First-principles data

C (#227), under uniaxial tension along [210], all other stress components relaxed | r²SCAN (remark: past the first instability in r2SCAN) | distance between the C-C neighbours that the load stretches most (at 20% tensile strain) 1.752 Å | distance between the C-C neighbours that the load stretches most (at 22.5% tensile strain) 1.784 Å | distance between the C-C neighbours that the load stretches most (at 25% tensile strain) 1.818 Å | distance between the C-C neighbours that the load stretches most (at 27.5% tensile strain) 1.853 Å | distance between the C-C neighbours that the load stretches most (at 30% tensile strain) 1.889 Å